With r2SCAN+rVV10, we obtain for a polar o-phase (Pca21) HfO$_{2}$ (001) film with 6 layers of metal ions and vacuum on both sides (polar direction [001], HCl taken up on top and bottom (1 each per 26 Å² cell), faces identified by the polarization of the freshly cut slab) (remark: not checked against measurements; the film left that phase as it relaxed, and what it became depends on the search; sensitive to the arrangement of H) a difference in vacuum energy level, positively poled face minus negatively poled face of 0.57 eV. With PBEsol on r2SCAN+rVV10 geometries, we obtain for a polar o-phase (Pca21) Hf$_{0.5}$Zr$_{0.5}$O$_{2}$ (100) film with 6 layers of metal ions and vacuum on both sides (c-axis polarization, alternating hafnium and zirconium planes, NH$_{3}$ uptake of 1 per 26 Å² per side) (remark: not checked against measurements; sensitive to the arrangement of H) a difference in vacuum energy level, positively poled face minus negatively poled face of -0.21 eV. Calculations on a polar o-phase (Pca21) ZrO$_{2}$ (111) film with 5 layers of metal ions and vacuum on both sides (polar c axis, -3% in-plane biaxial strain, 1 OH⁻ on the P+ face and 1 H⁺ on the P− face per 43 Å²) with PBEsol on r2SCAN+rVV10 geometries (remark: not checked against measurements; sensitive to the arrangement of H) yield a difference in vacuum energy level, positively poled face minus negatively poled face of -0.07 eV.